Computed values

Mo [#229], periodically ordered alloy containing 1 La_Mo per 16 Mo lattice sites, neutral Mo15La cell of symmetry Pm-3m, in tension along [100], other stresses relaxed; r²SCAN; true tensile stress at 1% strain 3.52 GPa; true tensile stress at 2.5% strain 8.48 GPa; true tensile stress at 5% strain 15.7 GPa; true tensile stress at 7.5% strain 21.1 GPa; true tensile stress at 8.8% strain 22.9 GPa; true tensile stress at 10% strain 23.9 GPa